First-principles data

Q: What does DFT (LDA) give for tetragonal TaTiRu$_{4}$Rh$_{2}$Al$_{4}$ (space group I4mm)?
A: The DOS within ~0.4 eV of E$_{F}$ is 0.352 states/eV per atom.

Task: estimate the r2SCAN-L result for P on the S site (PS) (next to 5 Cd and 1 Sn) in tetragonal Cd$_{3}$SnS$_{4}$ (space group P4/mmm) (1 out of 16) (remark: doubtful).
Answer: DOS within ~0.4 eV of E$_{F}$ 0.142 states/eV per atom

Q: What does DFT-r2SCAN give for Co on the Cu site (CoCu) in hexagonal LaCu$_{2}$Al$_{3}$ (space group P6/mmm) (1 out of 18)?
A: The DOS within ~0.4 eV of E$_{F}$ is 0.324 states/eV per atom.

Q: What does DFT-HSE06 give for Zn on the In site (ZnIn) in antiperovskite Ni$_{3}$InN (1 out of 8)?
A: The DOS within ~0.4 eV of E$_{F}$ is 0.239 states/eV per atom.

Task: estimate the DFT-r2SCAN result for a neutral vacancy on the Se sublattice (VSe) (site 3 of 3) in monoclinic PtNb$_{2}$Se$_{6}$ (space group C2/m) (supercell of 27 atoms).
Answer: DOS within ~0.4 eV of E$_{F}$ 0.302 states/eV per atom

Q: What does OFR2 give for CoSn (space group Pm-3m)?
A: The DOS within ~0.4 eV of E$_{F}$ is 0.723 states/eV per atom, the spin polarization ratio near the Fermi energy is -50.55 % and the highest spin moment of any atom is 0.863 μ_B.

Q: What does rev-vdW-DF2 give for Zn on the Al site (ZnAl) (next to 6 Al, 2 Cu and 4 W) in orthorhombic W$_{2}$RuCuAl$_{4}$ (space group Pmm2) (1 out of 16) (remark: doubtful: the cells may differ in a second way, such as a distortion that only some of them made, so their differences needn't come from the stated change)?
A: The DOS within ~0.4 eV of E$_{F}$ is 0.526 states/eV per atom.

Task: estimate the DFT-PBEsol result for hexagonal Y$_{2}$RuFe$_{3}$ (space group P6$_{3}$/mmc).
Answer: DOS within ~0.4 eV of E$_{F}$ 1.075 states/eV per atom, spin polarization ratio near the Fermi energy -18.21 %, G$_{VRH}$ 42.85 GPa, Young's modulus (Voigt–Reuss–Hill average) 115.4 GPa, C$_{11}$ 185.5 GPa and C$_{12}$ 90.63 GPa

Task: estimate the DFT-HSE06 result for a neutral vacancy on the S sublattice (VS) (site 1 of 8) in monoclinic NbW$_{4}$S$_{8}$Se$_{2}$ (space group Cm) (supercell of 30 atoms).
Answer: DOS within ~0.4 eV of E$_{F}$ 0.220 states/eV per atom

Q: What does r2SCAN+SOC give for a neutral vacancy on the P sublattice (VP) (site 2 of 2) in rhombohedral Zr$_{4}$P$_{3}$S (space group R$\bar{3}$m) (supercell of 32 atoms)?
A: The DOS within ~0.4 eV of E$_{F}$ is 0.501 states/eV per atom.

Task: estimate the DFT-r2SCAN result for HfNiCuIn (space group P-3m1).
Answer: DOS within ~0.4 eV of E$_{F}$ 0.479 states/eV per atom

Task: estimate the HISS result for tetragonal Ti$_{2}$TaAg$_{3}$Al$_{6}$ (space group I4mm).
Answer: DOS within ~0.4 eV of E$_{F}$ 0.392 states/eV per atom

Task: estimate the DFT-PBEsol result for a neutral vacancy on the Nb sublattice (VNb) in tetragonal TiNbRu$_{2}$ (space group P4/mmm) (supercell of 32 atoms).
Answer: DOS within ~0.4 eV of E$_{F}$ 0.577 states/eV per atom

Task: estimate the DFT-r2SCAN result for orthorhombic Mg$_{14}$NiSn (space group Amm2).
Answer: DOS within ~0.4 eV of E$_{F}$ 0.373 states/eV per atom

Task: estimate the rev-vdW-DF2 result for Li substituting for Cu (site 1 of 3) in Ca4Cu3Al (space group Pmm2) (1 in 12).
Answer: DOS within ~0.4 eV of E$_{F}$ 0.671 states/eV per atom

Task: estimate the DFT-PBEsol result for a neutral Ni vacancy in Y5Ni2Te (space group Fmmm) (32-atom cell) (remark: doubtful: it relaxed to a cell whose proportions differ from the given one's by over 8%).
Answer: DOS within ~0.4 eV of E$_{F}$ 1.050 states/eV per atom

Task: estimate the DFT-r2SCAN result for S on the N site (SN) (site 3 of 3) in trigonal Ti$_{2}$HfCN$_{2}$ (space group P$\bar{3}$m1) (1 out of 16).
Answer: DOS within ~0.4 eV of E$_{F}$ 0.342 states/eV per atom

Task: estimate the DFT-r2SCAN result for orthorhombic YIrGa (space group Pnma).
Answer: DOS within ~0.4 eV of E$_{F}$ 0.567 states/eV per atom

Task: estimate the DFT-r2SCAN result for monoclinic Cu$_{8}$Pt$_{3}$ (space group C2/m).
Answer: DOS within ~0.4 eV of E$_{F}$ 0.337 states/eV per atom

Q: What does DFT-r2SCAN give for neutral interstitial N ($\mathrm{N_{i}}$) in tetragonal Ti$_{3}$Mo$_{2}$Al (space group P4/mmm) (supercell of 24 atoms)?
A: The DOS within ~0.4 eV of E$_{F}$ is 0.862 states/eV per atom.

Task: estimate the r2SCAN+SOC result for tetragonal Ca$_{2}$Pd$_{9}$Bi (space group P4/mmm).
Answer: DOS within ~0.4 eV of E$_{F}$ 0.611 states/eV per atom

Q: What does AM05 give for Si substituting for Sn (next to 4 Ge) in SnGe (space group R-3m) (1 in 16)?
A: The DOS within ~0.4 eV of E$_{F}$ is 0.113 states/eV per atom.

Task: estimate the WC result for Li substituting for Cu in Ru2NiCu (space group P4/mmm) (1 in 9).
Answer: DOS within ~0.4 eV of E$_{F}$ 1.255 states/eV per atom

Task: estimate the DFT-HSE06 result for Zr on the La site (ZrLa) (15-fold site) in monoclinic LaPtSn$_{2}$ (space group P2$_{1}$/m) (1 out of 8).
Answer: DOS within ~0.4 eV of E$_{F}$ 0.294 states/eV per atom

Q: What does DFT-r2SCAN give for hexagonal TiPo (space group P6$_{3}$/mmc)?
A: The DOS within ~0.4 eV of E$_{F}$ is 0.949 states/eV per atom.

Task: estimate the DFT-r2SCAN result for Ni on the Co site (NiCo) in full-Heusler Co$_{2}$MnGa (1 out of 16).
Answer: DOS within ~0.4 eV of E$_{F}$ 0.710 states/eV per atom, spin polarization ratio near the Fermi energy 10.18 %, total magnetic moment per cell 35.76 μ_B and highest spin moment of any atom 3.093 μ_B

Task: estimate the r2SCAN+SOC result for a neutral Hf-on-Cu antisite defect (HfCu) in tetragonal Hf$_{4}$CuZn$_{3}$ (space group P4/mmm) (supercell of 32 atoms).
Answer: DOS within ~0.4 eV of E$_{F}$ 0.712 states/eV per atom

Q: What does DFT-PBEsol give for Cr substituting for Pt in L10 NiPt (space group P4/mmm) (1 in 16) (remark: doubtful)?
A: The DOS within ~0.4 eV of E$_{F}$ is 1.509 states/eV per atom, the spin polarization ratio near the Fermi energy is -30.38 %, the total magnetic moment per cell is 10.21 μ_B and the highest spin moment of any atom is 2.015 μ_B.

Task: estimate the DFT-r2SCAN result for Cd on the vanadium site ($\mathrm{Cd_{V}}$) in A15 V$_{3}$Au (space group Pm$\bar{3}$n) (1 out of 24).
Answer: DOS within ~0.4 eV of E$_{F}$ 1.218 states/eV per atom

Task: estimate the r2SCAN+SOC result for a neutral vacancy on the Sb sublattice (VSb) (site 2 of 2) in monoclinic Sc$_{4}$AsSb$_{2}$Bi (space group P2/m) (supercell of 32 atoms).
Answer: DOS within ~0.4 eV of E$_{F}$ 0.254 states/eV per atom

Q: What does HSE12s give for HfPdCu (space group P4/nmm)?
A: The DOS within ~0.4 eV of E$_{F}$ is 0.273 states/eV per atom.

Q: What does TM give for a neutral Ga-on-Si antisite defect (GaSi) (site 3 of 3) in tetragonal Sr$_{2}$Pt$_{3}$GaSi$_{4}$ (space group P$\bar{4}$m2) (supercell of 30 atoms)?
A: The DOS within ~0.4 eV of E$_{F}$ is 0.374 states/eV per atom.